First-principles data

[DFT-LDA] AbbA AcB-stacked ZrSSe/GaSe heterobilayer with ZrSSe on top, ordered Se-Zr-S from the bottom, stacking notation starts at the bottom, capitals mark anions, common in-plane lattice imposed on the layers (remark: not checked against measurements): stacking energy relative to AbbA BaC = 53.08 meV per unit cell, spacing of the atomic planes bounding the van der Waals gap = 3.629 Å, potential step (top vacuum minus bottom vacuum) = -124.0 mV